Simulation summary

compound, symmetry, system, functional, computed band gap E_g [eV], expt.
KTlCl2, P4/mmm, -, HSE06@PBE, 3.60, -
SnSi2O6, C2, -, HSE06@PBE, 5.06, -
AlCoFeV(110) surface, F-43m, 7.9 Å film, PBE+rVV10L, 0.00, -
InPd(110) surface, Pm-3m, 13.8 Å film, BLYP, 0.00, "bulk InPd (B2, Pm-3m): band gap 0 eV (a metal, no gap)"